DFT results

Tl₂As₂HfS₆ (P3̄) | GW (G₀W₀@PBE) | calculated lowest direct bandgap: 2.712 eV
Al₃In₂NP₄ (Cm), -2% biaxial strain in the (010) plane | GFN1-xTB (tight binding) | average volume per atom: 20.7 A^3/atom